Simulation summary

rhombohedral Ba$_2$Zn$_3$ in R$\bar{3}$m
functional: vdW-DF
density of states N(E) averaged over approximately E$_F$ ± 0.2 eV: 0.949 states/eV per atom

Pb2ZnOsO6 in I4/m
functional: r2SCAN
density of states N(E) averaged over approximately E$_F$ ± 0.2 eV: 0.290 states/eV per atom
spin polarization ratio near the Fermi energy: 99.67 %
maximum site-projected spin moment: 1.499 Bohr magnetons

monoclinic WHfTe$_4$ in Cm, using the WVTe$_4$ cell parameters
functional: LDA
density of states N(E) averaged over approximately E$_F$ ± 0.2 eV: 0.583 states/eV per atom

CuNiO2 in I4122, +2% biaxial strain in the (100) plane
functional: MS-B86bl
density of states N(E) averaged over approximately E$_F$ ± 0.2 eV: 0.620 states/eV per atom

rock-salt AgF in Fm-3m
functional: SCAN
density of states N(E) averaged over approximately E$_F$ ± 0.2 eV: 0.530 states/eV per atom
average Fermi velocity: 1.579 10⁵ m/s

cubic Sc$_3$BiO in Pm$\bar{3}$m, using the Sc$_3$InO cell parameters
functional: HSE06
density of states N(E) averaged over approximately E$_F$ ± 0.2 eV: 0.822 states/eV per atom

orthorhombic Ru$_2$Ni$_3$Al$_3$Si$_2$ in Amm2, under biaxial strain of +3% in the (001) plane, other dimensions fixed
functional: MVS
density of states N(E) averaged over approximately E$_F$ ± 0.2 eV: 0.322 states/eV per atom

tetragonal CaAu$_4$Bi$_4$ in I4/m
functional: rMS-RPBEl
density of states N(E) averaged over approximately E$_F$ ± 0.2 eV: 0.368 states/eV per atom

Sr2FeTaO6 in P4/mmm, +3% biaxial strain in the (001) plane
functional: PBEsol
density of states N(E) averaged over approximately E$_F$ ± 0.2 eV: 0.299 states/eV per atom
spin polarization ratio near the Fermi energy: -40.05 %
maximum site-projected spin moment: 3.061 Bohr magnetons
ΔE vs. the undeformed cell: 22.69 meV/atom
average in-plane stress (tensile positive): 9.600 GPa

LaCoPdSb2 in P4/nmm
functional: SCAN
density of states N(E) averaged over approximately E$_F$ ± 0.2 eV: 0.393 states/eV per atom

tetragonal ZnGeAs$_2$ in P$\bar{4}$m2
functional: vdW-DF
density of states N(E) averaged over approximately E$_F$ ± 0.2 eV: 0.091 states/eV per atom
VRH shear modulus G: 30.02 GPa
E$_{VRH}$: 74.88 GPa
second-order elastic constant C$_{11}$: 90.84 GPa
second-order elastic constant C$_{12}$: 21.74 GPa
second-order elastic constant C$_{13}$: 35.10 GPa

A15 Mo3Si in Pm-3n, -1.5% biaxial strain in the (001) plane
functional: r2SCAN
remark: doubtful
density of states N(E) averaged over approximately E$_F$ ± 0.2 eV: 0.462 states/eV per atom

La2GaNiO6 in R-3
functional: PBEsol
density of states N(E) averaged over approximately E$_F$ ± 0.2 eV: 0.204 states/eV per atom
spin polarization ratio near the Fermi energy: 89.75 %
maximum site-projected spin moment: 0.745 Bohr magnetons

HfZrIr2Co2In2 in P-4m2
functional: v2-sregTM
density of states N(E) averaged over approximately E$_F$ ± 0.2 eV: 0.317 states/eV per atom
spin polarization ratio near the Fermi energy: 87.46 %
maximum site-projected spin moment: 1.180 Bohr magnetons

orthorhombic Nb$_2$W$_2$CN$_2$ in Imm2, using the Nb$_2$Cr$_2$CN$_2$ cell parameters
functional: WC
density of states N(E) averaged over approximately E$_F$ ± 0.2 eV: 0.344 states/eV per atom

1T-SiTe2 in P-3m1, +3% uniaxial strain along [11-20], other dimensions held
functional: HISS
remark: doubtful: the k-mesh, or the interpolation on it, may be too coarse
density of states N(E) averaged over approximately E$_F$ ± 0.2 eV: 0.289 states/eV per atom
average Fermi velocity: 4.494 10⁵ m/s

tetragonal SrAg$_2$Al$_2$ in P4/nmm
functional: OFR2
remark: doubtful
density of states N(E) averaged over approximately E$_F$ ± 0.2 eV: 0.503 states/eV per atom

tetragonal Pt$_5$Ag in P4/mmm, biaxially strained by -0.8% in the (100) plane
functional: r2SCAN
density of states N(E) averaged over approximately E$_F$ ± 0.2 eV: 1.319 states/eV per atom
ΔE vs. the undeformed cell: 1.792 meV/atom
average in-plane stress (tensile positive): -2.409 GPa

Sr2Au3AlGe4 in P-4m2
functional: WC
density of states N(E) averaged over approximately E$_F$ ± 0.2 eV: 0.307 states/eV per atom

CuAuAgIn in F-43m, on the lattice of PdAuAgIn
functional: BLYP
density of states N(E) averaged over approximately E$_F$ ± 0.2 eV: 0.308 states/eV per atom
average Fermi velocity: 11.78 10⁵ m/s

tetragonal Sr$_3$Mg$_4$Y in P4/mmm
functional: r2SCAN
density of states N(E) averaged over approximately E$_F$ ± 0.2 eV: 0.895 states/eV per atom
VRH shear modulus G: 15.27 GPa
E$_{VRH}$: 37.95 GPa
second-order elastic constant C$_{11}$: 34.75 GPa
second-order elastic constant C$_{12}$: 20.20 GPa
second-order elastic constant C$_{13}$: 19.22 GPa

orthorhombic TiGa$_2$ in Cmmm, uniaxially strained by +2.4% along [010]
functional: r2SCAN
density of states N(E) averaged over approximately E$_F$ ± 0.2 eV: 0.416 states/eV per atom
ΔE vs. the undeformed cell: 3.976 meV/atom
uniaxial stress σ (positive in tension): 3.798 GPa

tetragonal BaPt$_3$B in P4mm
functional: AM05
density of states N(E) averaged over approximately E$_F$ ± 0.2 eV: 0.457 states/eV per atom

rhombohedral MgGe$_2$ in R$\bar{3}$m
functional: r2SCAN
density of states N(E) averaged over approximately E$_F$ ± 0.2 eV: 0.235 states/eV per atom
average Fermi velocity: 7.546 10⁵ m/s
VRH shear modulus G: 32.52 GPa
E$_{VRH}$: 82.65 GPa
second-order elastic constant C$_{11}$: 115.9 GPa
second-order elastic constant C$_{12}$: 29.72 GPa